{"compound": "SiO2 on Si(111) (model 2)", "system": "Si dangling bond (backed by three Si, a centre of the Pb family) (charge 0; spin moment 1 μB; 1.1 Å into the Si from the interface; nearest its centre are Si at 0.0 Å, Si at 2.3 Å and Si at 2.3 Å) in a stack", "method": "PBEsol on HSE06 geometries", "remark": "atoms' shifts narrowly missed their lab check; one small model of the interface", "defect-induced initial-state Si 2p core-level shift for one atom 0.0 Å from the defect center [eV]": 0.18, "defect-induced initial-state Si 2p binding-energy shift averaged over 3 atoms 2.3 Å from the defect center [eV]": 0.03, "defect-induced initial-state O 1s core-level shift for one atom 3.7 Å from the defect center [eV]": 0.01, "defect-induced initial-state Si 2p binding-energy shift averaged over 2 atoms 3.7 Å from the defect center [eV]": 0.01, "defect-induced initial-state Si 2p binding-energy shift averaged over 6 atoms 3.8 Å from the defect center [eV]": 0.01, "defect-induced initial-state O 1s core-level shift for one atom 3.9 Å from the defect center [eV]": 0.00}
{"compound": "HfO2 with an interfacial layer of SiO2 on Si0.75Ge0.25(001) strained to match silicon", "system": "C on Si's site with added H (charge -1; 3.0 Å into the Si0.75Ge0.25 from the Si0.75Ge0.25/SiO2 interface at the channel's upper face; nearest its centre are C at 0.6 Å, H at 0.6 Å and Si at 2.1 Å) in a stack", "method": "PBEsol on HSE06 geometries", "remark": "atoms' shifts narrowly missed their lab check; one small model of the interface; the alloy is an ordered stand-in", "defect-induced initial-state Si 2p binding-energy shift averaged over 3 atoms 2.1 Å from the defect center [eV]": 0.05, "defect-induced initial-state Si 2p core-level shift for one atom 2.6 Å from the defect center [eV]": -1.37, "defect-induced initial-state Ge 2p core-level shift for one atom 3.6 Å from the defect center [eV]": -0.29, "defect-induced initial-state Si 2p core-level shift for one atom 3.6 Å from the defect center [eV]": -0.22, "defect-induced initial-state Ge 2p core-level shift for one atom 3.7 Å from the defect center [eV]": -0.30, "defect-induced initial-state Si 2p core-level shift for one atom 3.7 Å from the defect center [eV]": -0.18}